First-principles data

| Compound | Space group | Case | Method | Remark | Result |
|---|---|---|---|---|---|
| SrPd4Si2 | P42/mnm | neutral Pd interstitial, 28-atom cell, from the pure elements | r2SCAN+rVV10 | doubtful: it includes the strain energy of another functional's geometry | E_f 2.35 eV |
| tetragonal Co-Ag-Cu compound CoAgCu4 | P4mm, #99 | neutral Ag_Co center, 54-site supercell, all Δμ = 0 relative to the elemental phases | OFR2 | doubtful: it includes the strain energy of another functional's geometry | E_f 0.09 eV |
| cubic Hf-Zr-V compound HfZrV4 | F-43m, #216 | W_Hf center, 1-in-4 replacement | PET-OMAD-S (machine-learned potential) | - | energy of substitution -0.08 eV |
| rhombohedral chromium selenide (Cr3Se8) | R-3, #148 | neutral V_Cr center, 33-site supercell | PBEsol+DMFT | - | maximum long-time d-shell magnetic moment in the paramagnetic phase 3.205 Bohr magnetons; instantaneous d-shell moment (maximum over sites) 3.431 Bohr magnetons |
| orthorhombic Au-Al compound Au2Al | Cmc21, #36 | (010) face, 4.4-Å-thick slab | BEEF-vdW | doubtful: it includes the strain energy of another functional's geometry | specific surface energy 0.80 J/m² |
| rhombohedral Zn2Cd3Se4Te | R3m, #160 | - | r²SCAN | - | lattice parameter along the a axis 4.250 Å; lattice parameter c 52.79 Å |
| cubic yttrium lead carbide (Y3PbC) | Pm-3m, #221 | Ge_Pb center, 1-in-8 replacement | PET-MAD-S 1.6 (machine-learned potential) | - | energy of substitution 0.22 eV |
| tetragonal Rh-Pt compound RhPt2 | I41/amd, #141 | (001) face, 5.8-Å-thick slab | r²SCAN | - | work function Φ 5.45 eV |
| orthorhombic strontium oxide (SrO2) | Cmcm, #63 | Lu_Sr center, 1-in-12 replacement | vdW-DF | - | computed maximum bandgap in the neighbourhood of the Fermi energy 1.721 eV; computed HOMO-LUMO energy gap ΔEHL 0.943 eV |
| monoclinic indium aluminum phosphide (In3Al2P5) | Cm, #8 | (010) face, 4.0-Å-thick slab | PBEsol | - | electron affinity (EA) 3.76 eV |
| tetragonal Mg-Ir-Au compound Mg3IrAu2 | P4/mmm, #123 | (110) face, 8.8-Å-thick slab | HSE03 | - | computed bandgap energy 0.00 eV |
| monoclinic titanium oxide (Ti5O) | C2/c, #15 | neutral V_Ti center (site 1 of 3), 36-site supercell | r²SCAN | - | density of states N(E) averaged over approximately EF ± 0.4 eV 0.831 states/eV per atom |